First-principles data

triclinic C5H5N2NaO4 (P-1) / r2SCAN+rVV10 / exfoliation energy (E_exf): 37.8 meV/Å² / layer exfoliation energy (ΔE_exf): 41 meV/atom / single-layer ionisation potential: 6.66 eV / depth of the monolayer conduction band minimum below the vacuum level: 4.50 eV
trigonal Ta7Nb2(0001) surface (P-3m1), Nb termination above Ta and, on the other side, Ta termination above Ta and Ta / r2SCAN / mean surface excess energy per unit area: 2.75 J/m2 / mean direction-averaged surface stress (tensile positive): 1.2 N/m
chalcopyrite silver indium sulfide, point defect V_S, in the growth limit that most favours this defect / r2SCAN with HSE06 band edges (remark: further charges may be stable) / formation energy for EF in the middle of the band gap: 1.48 eV
monoclinic MnIn2Zr2S6(0 0 1) surface (C2/m), a half layer of In termination above 3 S, from the bulk band edges / r2SCAN / EA: 3.73 eV